compound; system; method; remark; electric potential of the vacuum above relative to the vacuum below [V]
PtSe2 monolayer on a polar CuBiP2Se6 monolayer; √3×√3 supercell stacked on 1×1 with a 30° rotation, lattice mismatch taken up by the polar layer, whose dipole points away from the PtSe2 on its side without Cu; optB86b-vdW; not checked against measurements; -0.421